| formula | symmetry | observed | theory | remark | result |
|---|---|---|---|---|---|
| orthorhombic Cu2SiS3 | Cmc21 | - | DFT-r2SCAN | - | electronic part of the relative permittivity (εel) 7.83; ionic dielectric constant 1.74; refraction index 2.80; optical anisotropy Δn 0.144; reflectance in the transparent region below the gap 0.224; electronic dipole polarizability 17.4 Å³ per formula unit |
| monoclinic Ca2CoF6 | P21/c | - | DFT-HSE06 | - | electronic part of the relative permittivity (εel) 2.12; refraction index 1.46; optical anisotropy Δn 0.023; reflectance in the transparent region below the gap 0.034; electronic dipole polarizability 8.02 Å³ per formula unit |
| monoclinic Ca2SiO4 | P21/m | Ca2SiO4 (larnite): refractive index = 1.715 (at 589 nm, single tabulated value); Ca2SiO4 (larnite, P21/c): size of the birefringence = 0.023 (at 589 nm) | DFT-r2SCAN | has imaginary modes | electronic part of the relative permittivity (εel) 2.97; refraction index 1.72; optical anisotropy Δn 0.031; reflectance in the transparent region below the gap 0.071; electronic dipole polarizability 8.67 Å³ per formula unit; wavenumber of the highest-lying longitudinal polar phonon 1025 cm⁻¹ |
| hexagonal K3TaF8 | P63mc | - | DFT-r2SCAN | - | electronic part of the relative permittivity (εel) 2.13; ionic dielectric constant 3.76; refraction index 1.46; optical anisotropy Δn 0.004; reflectance in the transparent region below the gap 0.035; electronic dipole polarizability 12.0 Å³ per formula unit |
| K2Mg(H2P2O7)2·2H2O | P-1 | - | DFT-HSE06 | - | electronic part of the relative permittivity (εel) 2.20; refraction index 1.48; optical anisotropy Δn 0.042; reflectance in the transparent region below the gap 0.038; electronic dipole polarizability 24.3 Å³ per formula unit |
| beta-Hg(IO3)2 | - | - | r2SCAN and r2SCAN+rVV10 | - | electronic part of the relative permittivity (εel) 4.49; ionic dielectric constant 9.45; refraction index 2.12; optical anisotropy Δn 0.103; reflectance in the transparent region below the gap 0.129; electronic dipole polarizability 17.9 Å³ per formula unit |
| triclinic C22H12MnO8 | P-1 | - | DFT-HSE06 | - | electronic part of the relative permittivity (εel) 3.27; refraction index 1.81; optical anisotropy Δn 0.531; reflectance in the transparent region below the gap 0.083; electronic dipole polarizability 42.3 Å³ per formula unit |
| Cs2MnTe2 | Ibam | - | r2SCAN+rVV10 and HSE06 | - | electronic part of the relative permittivity (εel) 4.20; ionic dielectric constant 2.78; refraction index 2.05; optical anisotropy Δn 0.185; reflectance in the transparent region below the gap 0.118; electronic dipole polarizability 26.3 Å³ per formula unit |
| anti-Ruddlesden-Popper Sr4P2O | - | - | r2SCAN and r2SCAN+rVV10 | - | electronic part of the relative permittivity (εel) 6.33; ionic dielectric constant 25.8; refraction index 2.52; optical anisotropy Δn 0.087; reflectance in the transparent region below the gap 0.186; electronic dipole polarizability 27.9 Å³ per formula unit |
| tetragonal Ag2HgI4 | P-42m | - | r2SCAN and r2SCAN+rVV10 | - | electronic part of the relative permittivity (εel) 5.20; ionic dielectric constant 3.76; refraction index 2.28; optical anisotropy Δn 0.026; reflectance in the transparent region below the gap 0.152; electronic dipole polarizability 35.7 Å³ per formula unit |
| PdO2 | Pnnm | - | DFT-HSE06 | - | electronic part of the relative permittivity (εel) 12.0; refraction index 3.46; optical anisotropy Δn 0.221; reflectance in the transparent region below the gap 0.304; electronic dipole polarizability 5.88 Å³ per formula unit |
| rhombohedral AuOCl | R-3 | - | DFT-r2SCAN | - | electronic part of the relative permittivity (εel) 5.72; ionic dielectric constant 0.89; refraction index 2.39; optical anisotropy Δn 0.199; reflectance in the transparent region below the gap 0.168; electronic dipole polarizability 8.51 Å³ per formula unit |
| monoclinic TaIrSe4 | Cm | - | r2SCAN and r2SCAN+rVV10 | - | electronic part of the relative permittivity (εel) 13.1; ionic dielectric constant 4.89; refraction index 3.62; optical anisotropy Δn 1.571; reflectance in the transparent region below the gap 0.322; electronic dipole polarizability 25.3 Å³ per formula unit |
| tetragonal Ag6GeO4(SeO4) | I41/amd | - | DFT-HSE06 | - | electronic part of the relative permittivity (εel) 4.46; refraction index 2.11; optical anisotropy Δn 0.010; reflectance in the transparent region below the gap 0.128; electronic dipole polarizability 29.4 Å³ per formula unit |
| CsHoZnTe3 | Cmcm | - | DFT-HSE06 | - | electronic part of the relative permittivity (εel) 5.92; refraction index 2.43; optical anisotropy Δn 0.386; reflectance in the transparent region below the gap 0.174; electronic dipole polarizability 31.3 Å³ per formula unit |
| monoclinic Cu(C4H4N2)(SCN) | P21 | - | r2SCAN and r2SCAN+rVV10 | - | electronic part of the relative permittivity (εel) 3.80; ionic dielectric constant 0.81; refraction index 1.95; optical anisotropy Δn 0.470; reflectance in the transparent region below the gap 0.104; electronic dipole polarizability 18.1 Å³ per formula unit |
| tetragonal MgHg2Cd2Te5 | I-4m2 | - | r2SCAN and r2SCAN+rVV10 | - | electronic part of the relative permittivity (εel) 8.81; ionic dielectric constant 4.52; refraction index 2.97; optical anisotropy Δn 0.140; reflectance in the transparent region below the gap 0.246; electronic dipole polarizability 59.3 Å³ per formula unit |
| triclinic BaSbF7 | P-1 | - | DFT-HSE06 | - | electronic part of the relative permittivity (εel) 2.19; refraction index 1.48; optical anisotropy Δn 0.023; reflectance in the transparent region below the gap 0.037; electronic dipole polarizability 9.03 Å³ per formula unit |
| C5H4MnN2O5 | P21 | - | r2SCAN+rVV10 and HSE06 | - | electronic part of the relative permittivity (εel) 2.80; ionic dielectric constant 2.05; refraction index 1.67; optical anisotropy Δn 0.282; reflectance in the transparent region below the gap 0.063; electronic dipole polarizability 15.4 Å³ per formula unit |
| triclinic Ca2Co3O8 | P-1 | - | DFT-HSE06 | - | electronic part of the relative permittivity (εel) 5.90; refraction index 2.43; optical anisotropy Δn 0.705; reflectance in the transparent region below the gap 0.174; electronic dipole polarizability 21.3 Å³ per formula unit |
| MnSe | P63mc | MnSe (Fm-3m): refractive index = 3.12 (at 589 nm); MnSe (α, Fm-3m): electronic permittivity = 8 (between 0.1 and 1.0 eV, infrared reflectivity dispersion analysis) | DFT-HSE06 | - | electronic part of the relative permittivity (εel) 5.34; refraction index 2.31; optical anisotropy Δn 0.028; reflectance in the transparent region below the gap 0.157; electronic dipole polarizability 7.06 Å³ per formula unit |
| ZnGeAsP | I212121 | - | DFT-r2SCAN | - | electronic part of the relative permittivity (εel) 11.8; ionic dielectric constant 1.63; refraction index 3.43; optical anisotropy Δn 0.052; reflectance in the transparent region below the gap 0.301; electronic dipole polarizability 15.8 Å³ per formula unit |
| CoGa2F9 | C2/m | - | r2SCAN+U and HSE06 | - | electronic part of the relative permittivity (εel) 2.20; ionic dielectric constant 4.57; refraction index 1.48; optical anisotropy Δn 0.040; reflectance in the transparent region below the gap 0.038; electronic dipole polarizability 11.0 Å³ per formula unit |
| Na2ZnGe2S6 | Cc | - | DFT-r2SCAN | - | electronic part of the relative permittivity (εel) 4.41; ionic dielectric constant 3.95; refraction index 2.10; optical anisotropy Δn 0.120; reflectance in the transparent region below the gap 0.126; electronic dipole polarizability 32.6 Å³ per formula unit |
| monoclinic TeSe2 | C2 | - | r2SCAN and r2SCAN+rVV10 | - | electronic part of the relative permittivity (εel) 15.9; ionic dielectric constant 3.97; refraction index 3.98; optical anisotropy Δn 0.991; reflectance in the transparent region below the gap 0.358; electronic dipole polarizability 17.2 Å³ per formula unit |
| monoclinic NaGeSbO5 | C2/c | - | DFT-r2SCAN | - | electronic part of the relative permittivity (εel) 3.29; ionic dielectric constant 6.07; refraction index 1.81; optical anisotropy Δn 0.057; reflectance in the transparent region below the gap 0.084; electronic dipole polarizability 10.2 Å³ per formula unit |
| rhombohedral TlNdS2 | R-3m | - | DFT-HSE06 | - | electronic part of the relative permittivity (εel) 6.36; refraction index 2.52; optical anisotropy Δn 0.058; reflectance in the transparent region below the gap 0.187; electronic dipole polarizability 16.9 Å³ per formula unit |
| orthorhombic BaLa2Cr2TiO9 | Cmmm | - | DFT-HSE06 | - | electronic part of the relative permittivity (εel) 5.20; refraction index 2.28; optical anisotropy Δn 0.026; reflectance in the transparent region below the gap 0.152; electronic dipole polarizability 25.1 Å³ per formula unit |
| trigonal HgCdS2 | P3m1 | - | r2SCAN and r2SCAN+rVV10 | - | electronic part of the relative permittivity (εel) 7.25; ionic dielectric constant 6.32; refraction index 2.69; optical anisotropy Δn 0.068; reflectance in the transparent region below the gap 0.210; electronic dipole polarizability 16.3 Å³ per formula unit |
| LaInPO | R-3m | - | DFT-r2SCAN | - | electronic part of the relative permittivity (εel) 8.24; ionic dielectric constant 10.4; refraction index 2.87; optical anisotropy Δn 0.028; reflectance in the transparent region below the gap 0.234; electronic dipole polarizability 14.9 Å³ per formula unit |
| monoclinic In(NO3)3 | Cc | - | DFT-r2SCAN | - | electronic part of the relative permittivity (εel) 2.32; ionic dielectric constant 2.68; refraction index 1.52; optical anisotropy Δn 0.042; reflectance in the transparent region below the gap 0.043; electronic dipole polarizability 14.3 Å³ per formula unit |
| orthorhombic Cs(NH3)NH2 | Pnma | - | DFT-HSE06 | - | electronic part of the relative permittivity (εel) 2.62; refraction index 1.62; optical anisotropy Δn 0.080; reflectance in the transparent region below the gap 0.056; electronic dipole polarizability 7.94 Å³ per formula unit |